r2SCAN+D3(BJ) run on Hf2TiSe4Te2 (space group C2/m) finished: lattice constant a = 14.68 Å, lattice constant b = 3.751 Å, lattice constant c = 8.990 Å
DFT (r2SCAN) run on Ba5Ca (space group P-62m), (10-10) surface, 12.8 Å film (remark: doubtful: the cells may differ in a second way, such as a distortion that only some of them made, so their differences needn't come from the stated change) finished: work function = 2.28 eV
DFT (PBEsol) run on ZrMn6GaSn5 (space group P-6m2), Sn_i (q = 0) center, 39-atom cell, from the pure elements finished: defect formation energy = 4.66 eV
AM05 run on MgZn6O7 (space group R3), neutral Zn vacancy (site 1 of 2), 28-atom cell (remark: doubtful: the moment doesn't fit the electron count, so bands are partly filled on this k-mesh) finished: net spin moment of the cell = 1.841 μB, largest spin moment on one atom = 0.213 μB
vdW-DF run on Ca2IrB (space group R3m), V_Ca (q = 0) center (site 2 of 2), 28-atom cell finished: density of states within about 0.4 eV of the Fermi level = 0.579 states/eV per atom
PBEsol+DMFT run on Ti3W2Zn, (110) film, about 9 Å thick, with Hf for the outermost Ti finished: calculated band gap = 0.00 eV
hybrid DFT (HSE06) run on AuO (space group P21/c), (110) surface, 10.9 Å film finished: electron affinity = 6.42 eV
SCAN+rVV10 run on Zr6TiBi2 (space group P31m), neutral Bi vacancy, 27-atom cell finished: density of states within about 0.4 eV of the Fermi level = 0.839 states/eV per atom
DFT (PBEsol) run on CsCNSe (space group Pnma), (010) face, 12.7 Å film finished: ionization potential = 5.18 eV
DFT (LDA) run on Ce2Pd2In (space group P4/mbm) finished: density of states within about 0.2 eV of the Fermi level = 2.399 states/eV per atom, largest spin moment on one atom = 0.036 μB
DFT (r2SCAN) run on TiS (space group I4_1md), Bi_Ti center, 1 in 18 (remark: doubtful: the moment doesn't fit the electron count, so bands are partly filled on this k-mesh) finished: calculated gap between filled and empty levels = 0.000 eV
PBEsol+SOC run on HfTi2GeO8 (space group Pm), H_i (q = 0) center, 24-atom cell finished: largest orbital moment on one atom, in size = 0.005 μB